| compound | space group | case | functional | computed band gap (+) or band overlap (−) with spin–orbit coupling [eV] |
|---|---|---|---|---|
| NaCu₃TiSe₄ (sodium copper titanium selenide) | P4̄3m, no. 215 | temperature: 600, doping: 21 | r²SCAN's bands with HSE06's correction to the gap (with spin-orbit coupling) | 2.37 |
| Na₂PdH₆ (sodium palladium hydride) | Fm3̄m, no. 225 | temperature: 300, doping: 20 | r²SCAN's bands with HSE06's correction to the gap (with spin-orbit coupling) | 3.83 |
| HfS₃ (hafnium sulfide) | P2₁/m, no. 11 | temperature: 600, doping: 21 | r²SCAN's bands with HSE06's correction to the gap (with spin-orbit coupling) | 1.96 |
| HfS₂ (hafnium sulfide) | R3̄m, no. 166 | temperature: 600, doping: 21 | r²SCAN's bands with HSE06's correction to the gap (with spin-orbit coupling) | 1.77 |